cubic zinc(II) sulfide, interstitial P by r2SCAN meta-GGA → nearest-neighbour P–S distance, charge state +3 2.15 Å, nearest-neighbour P–S distance, charge state +2 2.11 Å, nearest-neighbour P–S distance, charge state +1 2.16 Å, nearest-neighbour P–S distance, charge state 0 2.03 Å, nearest-neighbour P–S distance, charge state -1 2.08 Å